First-principles data

HSE run on K6CoF8 (R-3m) finished: sizes of the largest moments within atomic spheres (Co) = 2.68 μB
HSE run on orthorhombic La₃CoO₇ (Cmcm) finished: sizes of the largest moments within atomic spheres (Co) = 1.91 μB, sizes of the largest moments within atomic spheres (O) = 0.19 μB
HSE run on triclinic Mn₅OF₁₁ (P1) finished: sizes of the largest moments within atomic spheres (Mn) = 4.11 μB, sizes of the largest moments within atomic spheres (F) = 0.11 μB
HSE run on tetragonal Cs₂TaI₅Cl (I4mm) finished: sizes of the largest moments within atomic spheres (Ta) = 0.53 μB